DFT results

With DFT-PBE, we obtain for GeTiO$_{4}$ (space group P$\bar{4}$m2) (remark: doubtful) a hole effective mass m$_{h}$* harmonically averaged over directions of 1.748 m_e.
Calculations on MgBr$_{2}$ (space group Cmcm) (fixed MgCl$_{2}$ cell) with PBEsol+D3(BJ) yield a theoretical direct gap E$_{g}$,dir of 3.395 eV. Experiment gives unstrained MgBr2 (P-3m1) a band gap of 8.2 eV.